1. CrSnO4 in I-4m2: r²SCAN+U mean Cr Bader volume 7.2 Å³, mean Sn Bader volume 10.2 Å³, mean O Bader volume 13.8 Å³
2. ordered Mg0.5Cd0.5S in C2/m: r2SCAN mean Mg Bader volume 5.9 Å³, mean Cd Bader volume 15.9 Å³, mean S Bader volume 27.2 Å³